First-principles data

* Ti3Si5C8 (P3m1): MACE-MPA-0 (machine-learned potential) bulk modulus 178 GPa
* USbAsO6, sheet, +2% biaxial strain in its plane: HSE06 hybrid DFT mean distance to the nearest neighbour 1.822 Å, height between the outermost atoms 3.371 Å, shortest distance from U to its first shell of neighbours 1.744 Å, longest distance from U to its first shell of neighbours 1.753 Å
* YSeF (P63/mmc): r2SCAN meta-GGA electron effective mass 0.61 m_e
* C18H12BrN3O3 (P-1): rVV10 volume 10 Å³/atom